DFT results

| Crystal | Symmetry | Case | Functional | Result |
|---|---|---|---|---|
| ordered WS1.5Te0.5 | Imm2, orthorhombic | -1.2% biaxial strain parallel to (010) | PBE+D3(BJ) | unit cell dimension a 3.196 Å; b-axis lattice constant 25.94 Å; cell parameter along the c axis 5.494 Å; crystal density 8.625 g/cm^3; average distance from each atom to its closest neighbor 2.451 Å; d_min(W–first shell) 2.387 Å |
| Na2InCl3 | P-3m1, trigonal | - | GGA-PBEsol | crystal density 3.019 g/cm^3; average distance from each atom to its closest neighbor 2.858 Å; unit cell dimension a 4.020 Å; cell parameter along the c axis 10.50 Å; mean distance between the indium site and the 6 closest atoms 3.119 Å |